We ran r2SCAN ΔSCF on r2SCAN+rVV10 geometries on an F atom (in F5Mo; bonded to Mo) of the adsorbed product of the step MoF6 → MoF5* + F* on bare TiN(100) (coverage 0.86 per nm²) (remark: its lab check passed, but had no case like this; the program warned about the relaxation's electronic state; may be in another magnetic state; the product may have lower forms; may include a change of magnetic state) and found that its F 1s core-electron binding energy (CEBE) from EF on a scale anchored to one measured line is 682.56 eV.

When AlN (wurtzite), Ga content 33.3% of cation sites (stress-free, one quasi-random Al32Ga16N48 cell, lowest unconstrained path found for polarization reversal in 48 formula units) is calculated with r2SCAN (remark: not checked against measurements), the switching barrier Eb is 98.7 meV per formula unit.

When CHCOH adsorbed on the Ru (101̄5) facet is calculated with detailed balance with unit sticking on optB88-vdW//rev-vdW-DF2 (remark: the same calculation in rev-vdW-DF2 missed its lab check on binding energies), the log10 of the rate constant for desorption in s⁻¹ at 200 °C is -20.7, the log10 of the rate constant for desorption in s⁻¹ at 300 °C is -13.9 and the log10 of the rate constant for desorption in s⁻¹ at 400 °C is -9.2.

When the gas-phase dissociative ionization e⁻ + SnMeBr3 → SnMeBr2⁺ + Br + 2 e⁻ is calculated with B2GP-PLYP-D3(BJ)//ωB97X-D3(BJ) (remark: not checked against measurements), the thermochemical onset at 0 K is 10.73 eV.

When an O atom (bonded to 4 In; 3.24 Å from the defect) at interstitial H (charge +1; as a hydroxyl; nearest metals Ga at 2.3 Å, Ga at 2.5 Å, In at 2.7 Å, In at 3.1 Å and In at 3.3 Å) in amorphous In-Ga-O with In:Ga = 2:1 is calculated with r2SCAN (remark: not checked against measurements; a learned potential made the glass; includes a lasting rearrangement of the glass; without the cell's charged background, about 0.2 eV higher per unit of positive charge; with the core hole its sign may differ), the initial-state ΔBE(O 1s) vs. the O mean in the defect-free film is 0.24 eV and the defect-induced initial-state shift in the O 1s binding energy of the same atom is 0.19 eV.

We ran r2SCAN ΔSCF on HSE06 geometries on a Si atom (bonded to 1 F at 1.58 Å and 3 O at 1.58 to 1.66 Å; bonded to the added F; 1.5 Å into the amorphous SiO2 from the interface) at an O vacancy with added F (charge +1; 2.1 Å into the amorphous SiO2 from the interface) in a stack of amorphous SiO2 on amorphous InGaZnO4 (remark: atoms' shifts narrowly missed their lab check; one small model of the interface; includes a wider rearrangement of the stack; atoms move off their sites; the frozen core made Si's shifts 12% too large in test molecules) and found that its Si 2p binding energy shift relative to the average inside the defect-free amorphous SiO₂ is 0.35 eV.

When the BCl₂ + CH₃Cl abstraction channel of the gas-phase BCl₃ + CH₃ reaction is calculated with transition-state theory with Eckart tunneling on ωB97M-V//ωB97X-D3(BJ), the log10 k_HPL at 100 °C (k in cm³/molecule/s) is -33.7, the log10 k_HPL at 200 °C (k in cm³/molecule/s) is -29.2, the log10 k_HPL at 300 °C (k in cm³/molecule/s) is -26.3 and the log10 k_HPL at 400 °C (k in cm³/molecule/s) is -24.3.

When gaseous ReF5 (name: rhenium pentafluoride) is calculated with ωB97M-V//ωB97X-D3(BJ), the contribution of rhenium 5d atomic orbitals to the molecular orbital that loses an electron on vertical ionization is 61 %, the contribution of fluorine 2p atomic orbitals to the molecular orbital that loses an electron on vertical ionization is 35 % and the r_rms of the orbital vacated on vertical ionisation is 1.4 Å.

We ran HSE06 ΔSCF on r2SCAN+rVV10 geometries on a surface O atom (bonded to H and Al, and to Al of the adsorbate; donating an H bond to O; 0.2 Å above the adsorbate-free surface's top heavy atom) beside the adsorbed product of the step O-AlEt2* + H2O → O-AlEt(OH)* + C2H6 (earlier: AlEt3 monomer binds at O-H and loses Et as C2H6) on hydroxylated alpha-phase Al₂O₃ (0001) with 15.3 × 10¹⁴ bridging OH groups per cm² (coverage 0.73 per nm²) (remark: its lab check passed, but had no case like this; the product may have lower forms) and found that its O 1s XPS binding energy referred to the vacuum level of the surface before adsorption and calibrated to a single measured peak is 536.15 eV and its O 1s binding energy shift relative to the substrate peak is 1.99 eV.

We ran r2SCAN+rVV10 on H2O adsorbed on a full inhibitor layer of (dimethylamino)trimethylsilane (bound by SiMe3(NMe2) + H* → SiC3H9* + C2H7N; 2.0 per nm²) on β-Si₃N₄(0001) with 6.0 OH/nm² and 6.0 NH/nm² (1.50 nm² cell) (remark: the slab has a lower form) and found that its shortest adsorbate–surface H–O distance (H of the adsorbate, O of the surface) is 1.83 Å, its shortest adsorbate–surface O–H distance (O of the adsorbate, H of the surface) is 2.26 Å and its net charge of the adsorbed molecule by Bader charge analysis is -0.02 e.

When the monocation [Co(H₂NSO₃)(H₂O)₅]⁺ in water solution (octahedral, quartet, ligand bound by 1 amide N; ligand, in any protonation state: sulfamate) is calculated with ωB97M-V/SMD//B3LYP-D4 with no outer waters, the Wiberg bond order from Co to the ligand's amide N is 0.17, the minimum cobalt–water Wiberg bond index is 0.16 and the maximum cobalt–water bond order (Wiberg) is 0.17.

We ran r2SCAN on P at the Σ7 (321)[-111] symmetric tilt grain boundary in fcc Rh (substituting on the most compressed Rh site, one solute atom per 0.81 nm²) (remark: this method missed its lab check) and found that its segregation energy relative to a substitutional site in bulk Rh (negative = favorable segregation) is -0.18 eV.

When ZrO₂ (polar orthorhombic Pca2₁) doped with Pb on 6.25% of the cation sublattice and charge-balanced by vacancies on 3.12% of O sites (stress-free, one quasi-random Zr30Pb2O62 cell, lowest unconstrained path found for polarization reversal in 32 formula units) is calculated with r2SCAN+rVV10 (remark: not checked against measurements), the switching barrier Eb is 27.0 meV per formula unit.

When the reaction Al* + 3 F* + THF(g) → Al vacancy + AlF3(THF)(g) at a top Al atom (originally bonded to 5 F) on α-AlF₃(011̄2) (CN = 5 site) (1.92 nm² cell) is calculated with ωB97M-V//r2SCAN+rVV10 (remark: not checked against measurements), the total reaction energy per atom removed is 3.72 eV.

We ran RPBE//rev-vdW-DF2 on Pt7Zn12 in Pbam (remark: not checked against measurements) and found that its E_f is -0.5 eV/atom.

We ran r2SCAN+rVV10 on a substrate-free ZrO₂ film 8 cation layers thick, cut parallel to the (100) plane of the tetragonal P42/nmc crystal (indexed on a 3.6 × 3.6 × 5.2 Å cell, with 3 NH3 taken up on each face per 37 Å² cell) (remark: not checked against measurements) and found that its cation layer 1–2 spacing (surface layer = 1, avg. of both sides) is 1.526 Å, its cation layer 2–3 spacing (surface layer = 1, avg. of both sides) is 1.994 Å, its cation layer 3–4 spacing (surface layer = 1, avg. of both sides) is 1.685 Å and its cation layer 4–5 spacing (surface layer = 1, avg. of both sides) is 1.901 Å.

When a Si atom (in C3H9Si; bonded to 3 C, and to O of the surface) of reacted SiMe3Cl (split into C3H9Si (on O) and Cl (on In)) on amorphous InGaZnO4 with 6.9 OH per nm² (coverage 0.86 per nm²) is calculated with HSE06 ΔSCF on r2SCAN+rVV10 geometries (remark: not checked against measurements; one small patch, and a learned potential made the glass; the surface is metastable, as it has a lower form; other products may be lower), the Si 2p3/2 CLS (ref.: Si bonded to 3 C and 1 Cl in gas-phase TMSCl) is -0.74 eV.

When a C atom (in a molecule with no bond to the surface; bonded to 3 H and S) of intact adsorbed MeSO3H on amorphous SiO₂ with 4.1 OH groups/nm² (coverage 0.69 per nm²) is calculated with HSE06 ΔSCF on r2SCAN+rVV10 geometries (remark: its lab check passed, but had no case like this; one small patch, and a learned potential made the glass; the surface is metastable, as it has a lower form), the C 1s XPS binding energy referred to the vacuum level of the surface before adsorption and calibrated to a single measured peak is 291.00 eV.

When a Zn atom (neighbours O at 1.97, 2.02 and 2.03 Å; nearest metal Zn at 2.79 Å; 1.73 Å from the defect) with the most spin in its sphere at an O vacancy (charge +1; the missing O was bonded to 1 In and 2 Zn; nearest metals Zn at 1.7 Å, Zn at 2.0 Å, In at 2.4 Å, In at 3.4 Å and Zn at 3.6 Å) in amorphous In-Zn-O with In:Zn = 1:1 is calculated with LAK on r2SCAN geometries (remark: not checked against measurements; a learned potential made the glass; the structure isn't a minimum in HSE06; it may ionize in a larger cell; the isotropic part lacks core polarization; this form is never the stable one in HSE06), the a_iso(⁶⁷Zn) is 382 MHz, the ⁶⁷Zn hyperfine coupling Axx (smallest-magnitude principal value) is 371 MHz, the ⁶⁷Zn hyperfine tensor eigenvalue of second-largest magnitude is 371 MHz and the ⁶⁷Zn hyperfine principal value (largest in magnitude) is 403 MHz.

We ran LAK on r2SCAN geometries on Hf-doped ZnO (P63mc, 6.25% of Zn sites substituted, 2.6×10²¹ cm⁻³) (periodic array of neutral dopants, at the undoped r2SCAN lattice, no spin-orbit coupling) (remark: the same calculation in HSE06 missed its lab check) and found that its calculated ΔEg (undoped host, same electron density, jellium background) is -0.065 eV, its absorption-edge upshift ΔE (undoped host + jellium, same electron concentration n) is 2.681 eV, its conductivity effective mass of the undoped host with an equal electron concentration in jellium is 0.695 m0 and its unscreened free-carrier plasma energy of the undoped crystal with as many electrons and a uniform neutralising background is 3.24 eV.

We ran r2SCAN + Kubo-Greenwood on PBEsol geometries on Al randomly substituted for Zr in ZrAl in Cmcm, No. 63 (6.2 per 100 lattice sites, or 12% of the Zr sites, atoms at rest, averaged over directions) (remark: not checked against measurements) and found that its residual resistivity ρ0 is 139 μΩ-cm and its concentration-normalised residual resistivity of the defects is 22 μΩ cm per % of sites.

We ran r2SCAN on Ru replacing Al (Ru_Al) in Ta₂AlC in P6₃/mmc, No. 194 (remark: not checked against measurements) and found that its defect formation energy of dissolved Ru, chemical potentials fixed by bulk Ru and bulk Al is 0.97 eV.

When W replacing Ti (W_Ti) in anatase titania is calculated with HSE06 (remark: a further charge may be stable), the maximum stable charge state is 2 e and the lowest stable defect charge state is 0.00 e.

When Pd randomly substituted for Al in Pd₂Al₃ in P3̄m1, No. 164 (6.0 per 100 lattice sites, or 10% of the Al sites) is calculated with PBEsol, the ρ is 6.67 g/cm3 and the volume change relative to the perfect crystal with the same number of lattice sites (uncertainty at least 0.5 percentage points) is 0.2 %.